1. monoclinic Ga4Ca in C2/m: r2SCAN meta-GGA heat of formation -0.42 eV per atom
2. orthorhombic AuIr2La2 in Immm: r2SCAN meta-GGA cell volume per atom 22.6 Å3/atom
3. monoclinic Bi3Mg2Ba2 in C2/m: r2SCAN+rVV10 modulus of rigidity (G) 21.8 GPa, E 53.9 GPa, ν 0.24, density 6.30 g cm⁻³, bulk modulus (K) 33.9 GPa, universal elastic anisotropy index 0.29
4. tetragonal OsLaSi3 in I4mm: r2SCAN meta-GGA heat of formation -0.67 eV per atom
5. triclinic RbAg2C2O6 in P-1: r2SCAN meta-GGA cell volume per atom 15.6 Å3/atom
6. HfRuPtGa in I-4m2: r2SCAN meta-GGA NN Hf–Pt separation 2.75 Å, NN Hf–Ru separation 2.75 Å, NN Ru–Ga separation 2.75 Å
7. Ce2Ir5B2 in R-3m: r2SCAN meta-GGA mean imaginary dielectric constant ε₂ due to interband transitions at wavelengths of 800 to 2500 nm 46
8. tetragonal Ir3YP in I4mm: r2SCAN meta-GGA ε″ (interband, 0.5 eV) 41, ε″ (interband, 0.75 eV) 42, ε″ (interband, 1 eV) 49, ε″ (interband, 1.25 eV) 55, ε″ (interband, 1.5 eV) 34, ε″ (interband, 2 eV) 21
9. hexagonal Pd5Fe in P-62m: r2SCAN meta-GGA normalized volume derivative of the magnetic moment, (V/M)(dM/dV) 0.09, bulk modulus (K) 184 GPa
10. tetragonal PaDyN2Se in I4mm: r2SCAN shifted to the HSE06 gap refractive index n (λ → ∞) 2.87, electronic dielectric constant 8.25, refractive index at 589 nm 3.17, birefringence Δn at long wavelengths 0.272, optical birefringence at 589 nm 0.363, direct absorption edge (α = 1 μm⁻¹) 2.66 eV
11. rhombohedral CrMn3S8 in R-3m: r2SCAN+rVV10 K_0 36 GPa
12. Sc6Cu2Sn in Immm: r2SCAN meta-GGA cell volume per atom 21.2 Å3/atom